Relaxed structures from a DFT study of these cases:
- a Si vacancy with added 3 H near the interface of Si2N2O on Si(001)
- a Si vacancy near the interface of Si2N2O on Si(001)

They can include metastable forms and reference structures, such as a clean host or a free molecule. Learned potentials proposed many of the starting structures, and made any amorphous part.

A periodic cell (H11N50O25Si160, charge -1), relaxed in HSE06:
246
Lattice="11.5491 0 0 0 11.5491 0 -0.0578 0.2343 28.0609" pbc="T T T"
O 7.323 7.486 0.101
N 11.368 0.22 0.171
N 3.553 3.259 0.347
Si 6.567 11.491 0.696
Si 9.546 3.93 0.758
Si 1.429 0.276 0.895
Si 5.858 7.616 0.865
Si 1.371 7.691 0.901
Si 9.746 0.096 1.006
Si 5.128 3.673 0.959
Si 10.492 7.789 1.015
Si 2.138 3.962 1.15
Si 1.922 9.749 2.024
Si 5.859 1.797 2.136
Si 9.645 5.867 2.12
Si 5.966 9.636 2.09
Si 5.59 5.698 2.204
Si 9.581 2.061 2.264
Si 9.784 9.666 2.262
Si 1.721 2.031 2.416
Si 1.952 5.929 2.371
Si 3.914 9.745 3.38
Si 3.849 1.901 3.505
Si 7.652 5.802 3.456
Si 7.674 1.984 3.606
Si 11.507 5.749 3.61
Si 7.798 9.608 3.559
Si 0.127 9.724 3.614
Si 3.844 5.915 3.712
Si 11.411 2.023 3.754
Si 3.863 3.868 4.886
Si 7.698 3.931 4.909
Si 0.021 7.747 4.912
Si 7.695 7.697 4.905
Si 3.889 7.89 4.921
Si 3.856 11.575 4.898
Si 7.728 11.566 4.912
Si 0.002 0.052 5.017
Si 11.514 3.928 5.062
Si 1.958 0.059 6.311
Si 1.963 3.884 6.287
Si 5.773 3.927 6.266
Si 9.572 3.927 6.34
Si 9.627 7.738 6.265
Si 1.952 7.778 6.277
Si 5.791 7.791 6.305
Si 5.789 11.595 6.265
Si 9.609 11.578 6.332
Si 5.79 1.996 7.62
Si 1.972 5.825 7.617
Si 1.955 1.987 7.664
Si 9.616 1.984 7.661
Si 5.762 5.837 7.652
Si 9.623 5.849 7.668
Si 9.604 9.646 7.663
Si 1.926 9.682 7.666
Si 5.785 9.707 7.674
Si 0.008 1.999 8.998
Si 3.879 2.015 9.009
Si 7.696 2 9.013
Si 0.034 5.801 8.969
Si 3.847 5.807 9.031
Si 7.699 5.842 9.016
Si -0.006 9.674 9.007
Si 3.853 9.707 9.038
Si 7.696 9.693 9.042
Si 0.034 7.714 10.318
Si 0.02 11.622 10.335
Si 3.834 0.118 10.38
Si 7.713 0.089 10.379
Si 0.046 3.913 10.385
Si 3.823 3.897 10.435
Si 7.731 3.92 10.393
Si 3.843 7.744 10.355
Si 7.686 7.754 10.38
Si 5.778 0.111 11.718
Si 9.662 0.104 11.706
Si 1.902 0.242 11.733
Si 5.795 3.912 11.736
Si 5.749 7.711 11.727
Si 9.662 7.706 11.661
Si 1.928 7.755 11.719
Si 1.9 3.827 11.846
Si 9.674 3.885 11.762
Si 9.7 9.662 12.937
Si 1.908 9.785 12.923
Si 5.732 9.686 12.975
Si 5.915 2.02 13.12
Si 1.896 5.841 13.112
Si 5.773 5.798 13.146
Si 9.652 5.833 13.093
Si 9.76 1.965 13.171
Si 2.077 1.988 13.327
H 4.671 2.073 13.941
Si 7.728 9.556 14.158
Si 3.781 9.725 14.299
Si 0.049 9.827 14.329
Si 7.839 1.965 14.496
Si 7.731 5.739 14.474
Si 3.826 5.841 14.501
Si -0.015 5.873 14.498
Si 0.058 2.09 14.639
H 3.884 1.17 15.494
Si 7.729 11.386 15.541
Si 7.68 7.756 15.661
Si 3.786 7.854 15.703
Si 0.02 7.963 15.677
H 3.206 2.974 15.923
Si 7.933 3.871 15.95
Si 11.486 11.558 15.949
Si 0.327 4.099 15.98
Si 3.842 11.325 15.988
Si 3.82 4.273 16.272
Si 5.745 8.243 16.931
Si 9.591 8.232 16.913
Si 5.941 10.692 16.853
Si 1.87 7.921 17.133
Si 5.941 3.674 17.194
Si 9.396 11.134 17.161
Si 9.922 4.394 17.286
Si 1.868 11.147 17.303
O 9.222 1.016 18.013
N 1.888 9.5 18.055
N 9.108 9.598 18.06
Si 2.762 5.035 18.222
N 1.71 6.448 18.155
N 5.973 2.204 18.321
O 5.49 7.391 18.335
H 10.049 3.396 18.383
Si 9.769 6.571 18.45
N 6.237 4.716 18.629
Si 6.132 0.486 18.692
N 2.086 0.718 18.672
O 2.135 3.577 18.782
N 8.267 7.145 19.115
Si 5.474 6.09 19.296
Si 8.778 1.504 19.473
Si 6.5 3.308 19.534
Si 8.306 8.845 19.462
N 4.855 11.083 19.514
Si 1.946 2.207 19.611
N 3.851 5.585 19.572
Si 1.054 6.65 19.745
N 10.972 7.098 19.686
Si 1.601 9.469 19.737
Si 3.329 0.172 19.782
N 7.447 0.492 19.883
H 7.929 6.659 19.937
N 8.116 3.034 19.988
O 6.832 9.363 19.976
O 0.038 9.731 20.097
N 2.005 7.962 20.431
O 10.046 1.232 20.458
N 3.37 1.692 20.51
Si 10.81 8.45 20.746
Si 5.494 9.971 20.7
N 2.534 10.54 20.713
N 1.358 5.347 20.756
O 6.119 6.434 20.805
N 0.787 2.551 20.948
O 5.625 3.26 20.919
N 9.198 8.84 20.957
Si 3.066 5.469 21.063
N 4.693 8.605 21.442
Si 4.204 2.745 21.474
Si 7.429 0.356 21.579
Si 10.808 2.128 21.57
Si 8.358 3.282 21.677
O 9.969 3.525 21.788
N 3.091 3.933 21.778
Si 1.341 3.972 21.758
Si 3.043 8.126 21.807
N 5.921 11.178 21.931
Si 5.85 7.436 22.082
H 7.638 4.449 22.166
O 11.46 8.21 22.224
N 3.14 6.534 22.405
Si 2.347 10.707 22.374
N 8.596 10.991 22.394
N 7.94 1.79 22.51
Si 8.626 9.299 22.486
N 7.128 8.447 22.739
O 1.018 11.455 22.836
N 2.507 9.173 23.047
N 4.863 2.104 23.078
O 3.511 11.568 23.062
Si 5.062 0.274 23.197
N 10.683 1.453 23.197
H 5.783 2.541 23.207
Si 9.07 0.752 23.408
N 0.776 4.306 23.373
N 5.386 6.371 23.465
H 6.793 8.653 23.679
Si 11.041 8.085 23.772
Si 0.735 1.125 23.868
N 2.081 2.216 23.937
Si 3.77 5.972 23.922
O 7.934 6.067 23.886
N 9.681 9.147 23.931
N 10.486 6.511 23.978
Si 3.698 2.608 24.328
Si 11.257 5.087 24.349
N 3.453 4.326 24.439
Si 6.515 5.995 24.63
Si 1.8 3.826 24.737
Si 2.118 9.311 24.699
H 6.599 11.142 24.702
N 5.66 11.536 24.732
Si 9.177 5.948 24.863
N 0.8 8.163 24.9
H 1.609 10.629 24.926
N 9.851 4.362 25.03
N 8.506 11.61 24.951
O 6.551 4.513 25.283
N 3.201 6.83 25.321
Si 9.2 10.066 25.301
O 0.547 0.729 25.429
N 0.822 5.35 25.725
Si 1.52 6.91 25.826
O 6.428 7.173 25.755
O 3.327 9.326 25.835
N 4.125 2.001 25.894
Si 5.493 1.016 26.083
O 8.077 9.225 26.138
N 6.905 2.017 26.203
O 8.886 6.702 26.267
O 10.415 10.517 26.282
Si 8.293 1.029 26.434
N 9.826 1.77 26.362
N 1.665 3.16 26.365
Si 9.781 3.465 26.474
Si 10.998 0.493 26.558
Si 7.681 7.739 26.616
Si 3.514 7.926 26.644
Si 6.915 3.679 26.652
Si 2.969 2.364 27.151
Si 0.856 4.356 27.277
N 8.41 3.923 27.405
N 1.971 7.524 27.378
O 5.501 11.689 27.448
O 5.812 4.261 27.628
N 10.82 4.046 27.692
O 4.678 7.974 27.726
H 10.026 8.152 27.664
O 2.462 0.939 27.783
N 8.173 0.305 28.034
